First-principles data

Calculations on an H atom (neighbours Ga at 1.55 Å (which has 3 O), Zn at 1.93 Å (4 O), Zn at 2.15 Å (4 O); nearest O at 2.33 and 2.37 Å) at an O vacancy holding one H (charge -1; as H on metal; the missing O was bonded to 2 Ga and 2 Zn; nearest metals Ga at 1.4 Å, Ga at 1.7 Å, Ga at 2.1 Å, Ga at 3.0 Å and Ga at 3.6 Å) in a-GaZnO (Ga:Zn = 5:1) with HSE06 on r2SCAN geometries (remark: such values missed their lab check, which had only other elements; a learned potential made the glass; metals trap two of the electrons, and in HSE06 such forms are almost never as stable as charge +1) yield a ²H NMR quadrupolar coupling parameter C_Q of 0.085 MHz and a ηQ of 0.26. Calculations on an H atom (neighbours Ga at 1.78 Å (which has 4 O), In at 2.03 Å (5 O); nearest O at 2.40 and 2.59 Å) at interstitial H (charge -1; as H on metal; nearest metals Ga at 1.8 Å, In at 2.0 Å, Zn at 2.5 Å, In at 3.1 Å and Ga at 3.2 Å) in non-crystalline In–Ga–Zn oxide with [In]:[Ga]:[Zn] = 2:1:1 with LAK on r2SCAN geometries (remark: such values missed their lab check, which had only other elements; a learned potential made the glass; usually not the lowest form at this charge) yield a ²H NMR quadrupolar coupling parameter C_Q of 0.033 MHz and a ηQ of 0.71. Calculations on an H atom (of a hydroxyl; nearest O at 0.980 and 1.90 Å; its O has In at 2.23 Å (which has 5 O), In at 2.27 Å (6 O), In at 2.43 Å (6 O)) at an O vacancy holding two H (charge +2; as one H on metal and a hydroxyl; the missing O was bonded to 2 In and 1 Ga; nearest metals Ga at 1.9 Å, In at 2.3 Å, In at 2.3 Å, Ga at 3.6 Å and In at 3.7 Å) in a-InGaO (In:Ga = 1:1) with LAK on r2SCAN geometries (remark: such values missed their lab check, which had only other elements; a learned potential made the glass) yield a ²H NMR quadrupolar coupling parameter C_Q of 0.250 MHz and a ηQ of 0.06. With HSE06 on r2SCAN geometries, we obtain for an H atom (of a hydroxyl; nearest O at 1.013 and 1.58 Å; its O has In at 2.17 Å (which has 6 O), In at 2.19 Å (6 O), In at 2.24 Å (6 O)) at interstitial H (charge +1; as a hydroxyl; nearest metals In at 2.4 Å, In at 2.6 Å, In at 2.7 Å, In at 2.7 Å and Ga at 2.9 Å) in a-InGaO (In:Ga = 2:1) (remark: such values missed their lab check, which had only other elements; a learned potential made the glass) a ²H NMR quadrupolar coupling parameter C_Q of 0.166 MHz and a ηQ of 0.09. With r2SCAN meta-GGA, we obtain for an H atom (neighbours In at 1.84 Å (which has 5 O), Ga at 2.15 Å (4 O); nearest O at 2.59 and 2.72 Å) at interstitial H (charge -1; as H on metal; nearest metals In at 1.8 Å, Ga at 2.1 Å, Ga at 3.1 Å, Ga at 3.4 Å and Ga at 3.7 Å) in a-InGaO (In:Ga = 1:2) (remark: such values missed their lab check, which had only other elements; a learned potential made the glass; usually not the lowest form at this charge) a ²H NMR quadrupolar coupling parameter C_Q of 0.055 MHz and a ηQ of 0.07. Calculations on an H atom (neighbours In at 1.85 Å (which has 5 O), In at 2.28 Å (4 O); nearest O at 2.57 and 2.78 Å) at interstitial H (charge -1; as H on metal; nearest metals In at 1.9 Å, In at 2.3 Å, In at 2.9 Å, Ga at 3.1 Å and Ga at 3.4 Å) in non-crystalline In–Ga–Zn oxide with [In]:[Ga]:[Zn] = 10:1:1 with LAK on r2SCAN geometries (remark: such values missed their lab check, which had only other elements; a learned potential made the glass; usually not the lowest form at this charge) yield a ²H NMR quadrupolar coupling parameter C_Q of 0.037 MHz and a ηQ of 0.47. With HSE06 on r2SCAN geometries, we obtain for an H atom (neighbours Ga at 1.53 Å (which has 3 O); nearest O at 2.42 and 2.52 Å) at an O vacancy holding two H (charge 0; as two H on metals; the missing O was bonded to 1 In and 2 Ga; nearest metals Ga at 1.8 Å, In at 2.2 Å, Ga at 2.5 Å, Ga at 2.9 Å and Ga at 3.5 Å) in a-InGaO (In:Ga = 3:1) (remark: such values missed their lab check, which had only other elements; a learned potential made the glass) a ²H NMR quadrupolar coupling parameter C_Q of 0.080 MHz and a ηQ of 0.06. Calculations on an H atom (of a hydroxyl; nearest O at 0.993 and 1.68 Å; its O has Zn at 2.02 Å (which has 4 O), Zn at 2.05 Å (4 O), In at 2.30 Å (6 O)) at interstitial H (charge +1; as a hydroxyl; nearest metals Zn at 2.3 Å, Zn at 2.4 Å, In at 2.7 Å, In at 2.8 Å and Ga at 2.9 Å) in amorphous In-Ga-Zn oxide (In:Ga:Zn = 4:2:3) with LAK on r2SCAN geometries (remark: such values missed their lab check, which had only other elements; a learned potential made the glass; the structure isn't a minimum in HSE06; includes a lasting rearrangement of the glass) yield a ²H NMR quadrupolar coupling parameter C_Q of 0.207 MHz and a ηQ of 0.05. Calculations on an H atom (of a hydroxyl; nearest O at 1.001 and 1.71 Å; its O has Ga at 2.04 Å (which has 5 O), Zn at 2.16 Å (5 O), In at 2.18 Å (6 O)) at interstitial H (charge +1; as a hydroxyl; nearest metals Zn at 2.3 Å, Ga at 2.4 Å, Zn at 2.4 Å, In at 2.6 Å and Zn at 2.7 Å) in amorphous InGaZnO4 (cooled at 3 K/ps) with r2SCAN meta-GGA (remark: such values missed their lab check, which had only other elements; a learned potential made the glass) yield a ²H NMR quadrupolar coupling parameter C_Q of 0.190 MHz and a ηQ of 0.03. With r2SCAN meta-GGA, we obtain for an H atom (of a hydroxyl; nearest O at 0.971 and 2.07 Å; its O has Ga at 1.88 Å (which has 5 O), In at 2.21 Å (6 O)) at interstitial H (charge +1; as a hydroxyl; nearest metals Ga at 2.4 Å, In at 2.4 Å, Zn at 2.5 Å, Ga at 2.6 Å and Ga at 2.9 Å) in amorphous In-Ga-Zn oxide (In:Ga:Zn = 2:3:1) (remark: such values missed their lab check, which had only other elements; a learned potential made the glass) a ²H NMR quadrupolar coupling parameter C_Q of 0.277 MHz and a ηQ of 0.07. Calculations on an H atom (of a hydroxyl; nearest O at 0.978 and 2.03 Å; its O has Zn at 2.03 Å (which has 4 O), Ga at 2.08 Å (5 O), In at 2.51 Å (5 O)) at interstitial H (charge -1; as a hydroxyl; nearest metals Zn at 2.4 Å, Ga at 2.5 Å, Zn at 2.6 Å, In at 2.8 Å and In at 3.0 Å) in amorphous In-Ga-Zn oxide (In:Ga:Zn = 5:1:6) with HSE06 on r2SCAN geometries (remark: such values missed their lab check, which had only other elements; a learned potential made the glass; it may ionize in a larger cell; metals trap two of the electrons, and in HSE06 such forms are almost never as stable as charge +1) yield a ²H NMR quadrupolar coupling parameter C_Q of 0.261 MHz and a ηQ of 0.03. With r2SCAN meta-GGA, we obtain for an H atom (of a hydroxyl; nearest O at 1.026 and 1.51 Å; its O has Zn at 1.98 Å (which has 4 O), Zn at 2.09 Å (4 O), Zn at 2.13 Å (5 O)) at interstitial H (charge +1; as a hydroxyl; nearest metals Zn at 2.3 Å, Zn at 2.3 Å, Zn at 2.5 Å, Zn at 2.5 Å and In at 2.6 Å) in a-InZnO (In:Zn = 1:3) (remark: such values missed their lab check, which had only other elements; a learned potential made the glass) a ²H NMR quadrupolar coupling parameter C_Q of 0.137 MHz and a ηQ of 0.08. With r2SCAN meta-GGA, we obtain for an H atom (of a hydroxyl; nearest O at 0.989 and 1.73 Å; its O has Ga at 1.90 Å (which has 4 O), Zn at 2.14 Å (4 O), Zn at 2.33 Å (4 O)) at interstitial H (charge +1; as a hydroxyl; nearest metals Ga at 2.4 Å, Ga at 2.6 Å, Zn at 2.6 Å, Zn at 2.6 Å and Zn at 2.6 Å) in amorphous Ga-Zn oxide (Ga:Zn = 1:1) (remark: such values missed their lab check, which had only other elements; a learned potential made the glass; includes a lasting rearrangement of the glass) a ²H NMR quadrupolar coupling parameter C_Q of 0.219 MHz and a ηQ of 0.02. Calculations on an H atom (of a hydroxyl; nearest O at 0.986 and 1.74 Å; its O has In at 2.16 Å (which has 6 O), In at 2.18 Å (5 O)) at interstitial H (charge -1; as a hydroxyl; nearest metals In at 2.6 Å, In at 2.6 Å, Zn at 2.7 Å, In at 2.7 Å and In at 2.9 Å) in a-InZnO (In:Zn = 1:1) with HSE06 on r2SCAN geometries (remark: such values missed their lab check, which had only other elements; a learned potential made the glass; it may ionize in a larger cell; metals trap two of the electrons, and in HSE06 such forms are almost never as stable as charge +1) yield a ²H NMR quadrupolar coupling parameter C_Q of 0.236 MHz and a ηQ of 0.07. Calculations on an H atom (neighbours Ga at 1.65 Å (which has 3 O), Zn at 1.66 Å (3 O); nearest O at 2.72 and 2.83 Å) at an O vacancy holding one H (charge -1; as H on metal; the missing O was bonded to 1 In, 1 Ga and 1 Zn; nearest metals Ga at 1.8 Å, Zn at 2.0 Å, In at 2.5 Å, Zn at 3.0 Å and Zn at 3.3 Å) in non-crystalline In–Ga–Zn oxide with [In]:[Ga]:[Zn] = 2:1:2 with HSE06 on r2SCAN geometries (remark: such values missed their lab check, which had only other elements; a learned potential made the glass; it may ionize in a larger cell; metals trap two of the electrons, and in HSE06 such forms are almost never as stable as charge +1; includes a lasting rearrangement of the glass) yield a ²H NMR quadrupolar coupling parameter C_Q of 0.094 MHz and a ηQ of 0.14. Calculations on an H atom (neighbours In at 1.77 Å (which has 4 O), In at 2.34 Å (5 O), In at 2.35 Å (5 O); nearest O at 2.43 and 2.68 Å) at an O vacancy holding one H (charge +1; as H on metal; the missing O was bonded to 4 In; nearest metals In at 2.0 Å, In at 2.3 Å, In at 2.4 Å, In at 2.4 Å and In at 3.4 Å) in non-crystalline In–Ga–Zn oxide with [In]:[Ga]:[Zn] = 3:1:2 with LAK on r2SCAN geometries (remark: such values missed their lab check, which had only other elements; a learned potential made the glass; the structure isn't a minimum in HSE06; includes a lasting rearrangement of the glass) yield a ²H NMR quadrupolar coupling parameter C_Q of 0.052 MHz and a ηQ of 0.12. With LAK on r2SCAN geometries, we obtain for an H atom (of a hydroxyl; nearest O at 0.967 and 2.64 Å; its O has Zn at 2.00 Å (which has 4 O), Zn at 2.04 Å (4 O), In at 2.39 Å (6 O); H at 2.10 Å) at an O vacancy holding two H (charge +2; as one H on metal and a hydroxyl; the missing O was bonded to 2 In and 2 Zn; nearest metals In at 2.0 Å, Zn at 2.5 Å, In at 2.8 Å, Zn at 3.1 Å and Zn at 3.5 Å) in non-crystalline In–Ga–Zn oxide with [In]:[Ga]:[Zn] = 1:1:2 (remark: such values missed their lab check, which had only other elements; a learned potential made the glass) a ²H NMR quadrupolar coupling parameter C_Q of 0.300 MHz and a ηQ of 0.03. With r2SCAN meta-GGA, we obtain for an H atom (neighbours In at 1.86 Å (which has 4 O), In at 1.90 Å (5 O); nearest O at 2.69 and 2.78 Å) at an O vacancy holding one H (charge +1; as H on metal; the missing O was bonded to 2 In and 1 Ga; nearest metals In at 2.0 Å, In at 2.2 Å, Ga at 2.9 Å, In at 3.3 Å and In at 3.9 Å) in amorphous In-Ga-Zn oxide (In:Ga:Zn = 4:1:1) (remark: such values missed their lab check, which had only other elements; a learned potential made the glass; includes a lasting rearrangement of the glass) a ²H NMR quadrupolar coupling parameter C_Q of 0.077 MHz and a ηQ of 0.01. Calculations on an H atom (of a hydroxyl; nearest O at 0.972 and 2.36 Å; its O has In at 2.17 Å (which has 6 O), In at 2.21 Å (6 O), In at 2.63 Å (5 O)) at an O vacancy holding two H (charge +2; as one H on metal and a hydroxyl; the missing O was bonded to 2 In, 1 Ga and 1 Zn; nearest metals Zn at 2.0 Å, Ga at 2.1 Å, In at 2.5 Å, In at 2.9 Å and Ga at 3.2 Å) in amorphous In-Ga-Zn oxide (In:Ga:Zn = 1:2:1) with HSE06 on r2SCAN geometries (remark: such values missed their lab check, which had only other elements; a learned potential made the glass) yield a ²H NMR quadrupolar coupling parameter C_Q of 0.284 MHz and a ηQ of 0.02. Calculations on an H atom (of a hydroxyl; nearest O at 0.994 and 1.69 Å; its O has Ga at 1.86 Å (which has 4 O), Ga at 1.96 Å (5 O)) at interstitial H (charge +1; as a hydroxyl; nearest metals Ga at 2.4 Å, Ga at 2.5 Å, Ga at 2.6 Å, Ga at 2.7 Å and Ga at 3.2 Å) in amorphous Ga2O3 with r2SCAN meta-GGA (remark: such values missed their lab check, which had only other elements; a learned potential made the glass) yield a ²H NMR quadrupolar coupling parameter C_Q of 0.204 MHz and a ηQ of 0.05. With r2SCAN meta-GGA, we obtain for an H atom (neighbours Ga at 1.67 Å (which has 4 O), In at 2.08 Å (5 O); nearest O at 2.50 and 2.55 Å) at an O vacancy holding one H (charge -1; as H on metal; the missing O was bonded to 1 In and 3 Ga; nearest metals Ga at 1.5 Å, Ga at 2.1 Å, Ga at 2.1 Å, In at 2.3 Å and In at 3.5 Å) in a-InGaO (In:Ga = 1:5) (remark: such values missed their lab check, which had only other elements; a learned potential made the glass; metals trap two of the electrons, and in HSE06 such forms are almost never as stable as charge +1) a ²H NMR quadrupolar coupling parameter C_Q of 0.074 MHz and a ηQ of 0.02. Calculations on an H atom (neighbours In at 1.78 Å (which has 4 O), Zn at 2.03 Å (4 O); nearest O at 2.55 and 2.82 Å) at an O vacancy holding two H (charge 0; as two H on metals; the missing O was bonded to 2 In and 1 Zn; nearest metals In at 2.0 Å, Zn at 2.3 Å, In at 2.4 Å, Ga at 2.8 Å and Ga at 3.4 Å) in non-crystalline In–Ga–Zn oxide with [In]:[Ga]:[Zn] = 3:2:1 with HSE06 on r2SCAN geometries (remark: such values missed their lab check, which had only other elements; a learned potential made the glass) yield a ²H NMR quadrupolar coupling parameter C_Q of 0.062 MHz and a ηQ of 0.16. Calculations on an H atom (of a hydroxyl; nearest O at 0.973 and 1.95 Å; its O has Zn at 1.93 Å (which has 4 O), Zn at 2.00 Å (4 O)) at interstitial H (charge -1; as a hydroxyl; nearest metals Zn at 2.5 Å, Zn at 2.7 Å, Zn at 2.8 Å, Ga at 2.9 Å and Ga at 3.0 Å) in a-GaZnO (Ga:Zn = 1:2) with HSE06 on r2SCAN geometries (remark: such values missed their lab check, which had only other elements; a learned potential made the glass; it may ionize in a larger cell; metals trap two of the electrons, and in HSE06 such forms are almost never as stable as charge +1) yield a ²H NMR quadrupolar coupling parameter C_Q of 0.269 MHz and a ηQ of 0.08. Calculations on an H atom (neighbours In at 1.88 Å (which has 4 O), In at 2.00 Å (5 O); nearest O at 2.78 and 2.88 Å) at an O vacancy holding one H (charge +1; as H on metal; the missing O was bonded to 3 In; nearest metals In at 2.0 Å, In at 2.1 Å, In at 2.8 Å, In at 3.3 Å and In at 3.7 Å) in a-InZnO (In:Zn = 2:1) with r2SCAN meta-GGA (remark: such values missed their lab check, which had only other elements; a learned potential made the glass) yield a ²H NMR quadrupolar coupling parameter C_Q of 0.066 MHz and a ηQ of 0.03.